DFT results

Ti3VC2N2 (R-3m) was studied in PET-OMat-S (machine-learned potential), where its lowest ω_opt(Γ) (< 0 if imaginary) equals 140.0 cm-1. Within HSE06, CrAs2 (Pnnm) (remark: not the ground state; doubtful: the cell isn't fully relaxed) is found to have a formation enthalpy of -0.2 eV per atom. Ti4MoS5Se5 (P3m1) was studied in rVV10, where its elastic constant C33 equals 48.89 GPa, its elastic constant C44 equals 14.08 GPa and its νH equals 0.238. Within PET-OMAD-S (machine-learned potential), SrScAg2 (P4/mmm) is found to have an elastic constant C44 of 23.41 GPa, a νH of 0.294, a speed of sound (longitudinal, polycrystalline) of 3.619 km s⁻¹, a polycrystalline shear wave velocity of 1.954 km s⁻¹ and a θD from the mean sound velocity of 227.3 K. Rb2NbSeCl5 (I4mm) was studied in r2SCAN (remark: doubtful), where its me* equals 2.06 m_e. CsO4Br (F-43m) was studied in HSE06, where its lowest ω_opt(Γ) (< 0 if imaginary) equals -55.53 cm-1. FrPtF6 (R-3m) (-1% biaxial strain in the (0001) plane) was studied in PBEsol (remark: without LO-TO splitting), where its highest Γ-point phonon frequency equals 625 cm-1. Within MACE-MPA-0 (machine-learned potential), PbCdSnS3 (P3m1) is found to have a bulk modulus K of 56 GPa.